r2SCAN meta-GGA gives cubic Sn2Cu3Si3P6 (space group I-43m) a density of 4.60 g/cm³, an energy above competing phases of 74 meV/atom and a cohesive energy of 3.89 eV/atom.
r2SCAN meta-GGA gives MnFeB6 (space group P-6m2) a bulk modulus of 219 GPa.
r2SCAN+rVV10 gives tetragonal Ga2In2AuAg3Te8 (space group P-4) a volume of 31.6 Å³/atom.
AMSET without the carriers' screening of phonons (r2SCAN's bands fitted to HSE06's, with spin-orbit coupling) gives orthorhombic InS (space group Pnnm) (temperature: 600, bands: hse06, carriers: holes, doping: 19) a Seebeck coefficient with 10¹⁹ holes per cm³ at 600 K by AMSET of 371 μV/K, a peak power factor with holes at 600 K by AMSET of 6.2 μW/(cm K²), a peak power factor with holes at 600 K by AMSET along the best axis of 8.2 μW/(cm K²), a ratio of the best axis's peak power factor with holes at 600 K by AMSET to the worst axis's at that doping of 2.5 and a peak figure of merit with holes at 600 K for an assumed lattice of 0.32.
an optimally tuned hybrid (PBE-based, with a spin-orbit correction) predicts that orthorhombic KICl2 (space group Pnma) has a calculated excess of the least direct gap over the band gap, by the optimally tuned hybrid of 0.06 eV.
r2SCAN with the coupling to phonons gives Y4Be4Al3Si (space group P-6m2) (spin-orbit: if heavy) a Sommerfeld coefficient γ in r2SCAN, with any correction for spin-orbit coupling of 31.66 mJ/(mol K²).
r2SCAN meta-GGA predicts that cubic GaCoV6 (space group F4132) has a bulk modulus of 180 GPa.
r2SCAN meta-GGA gives Ta2V3Ge (space group Cmcm) a spread of the superconducting gap over the Fermi surface in r2SCAN of 28 %, a coherence length without defects in r2SCAN of 27 nm, a London penetration depth without defects in r2SCAN of 85 nm, a product of λ and the phonons' mean square energy in r2SCAN of 375 meV² and a logarithmic mean energy of the phonons that couple in r2SCAN of 18.8 meV.
r2SCAN+rVV10 gives Cd2AsI (space group Pmn21) a formation energy of -0.29 eV/atom.
derived from perturbation theory for the dielectric response (r2SCAN) predicts that PbGeTe2 (space group R3m) has a largest principal refractive index of 5.67 and a mean Born charge of Ge of 6.13 e.
Boltzmann equation in r2SCAN+rVV10 predicts that orthorhombic ordered Hg0.75Zn0.25S (space group Pmn21) has a share of the lattice thermal conductivity that is tunnelling between modes at 300 K by the Boltzmann equation in r2SCAN of 29.50 %, a ratio of the best direction's lattice thermal conductivity to the worst's at 300 K by the Boltzmann equation in r2SCAN of 1.14, a lattice thermal conductivity in its worst direction at 300 K by the Boltzmann equation in r2SCAN of 0.50 W/(m K), a mean width of the phonons, as a share of their frequency, at 300 K by the Boltzmann equation in r2SCAN of 6.90 % and a mean lattice thermal conductivity at 300 K by the Boltzmann equation in r2SCAN of 0.54 W/(m K).
r2SCAN meta-GGA predicts that hexagonal Os3Mn2C (space group P-6m2) has a largest atomic moment of 2.32 μB, a magnetisation of 0.00 T, a size of the spin polarisation at Fermi level of 0.00 % and a lead of parallel spins over the best other order of -135 meV per magnetic atom.